According to DFT-PBEsol, Ba₄Zn₂As₂BiSb in Pm has an energy of mixing from Ba2ZnAsSb and Ba2ZnAsBi in the P21/m structure of 0.783 meV/atom.